Simulation summary

a (1 0 0)-oriented SrPdMnGe2 surface (I-4m2, No. 119) (8.5 Å film) was studied in r2SCAN (remark: doubtful: it includes the strain energy of another functional's geometry), where its surface energy equals 1.2 J/m².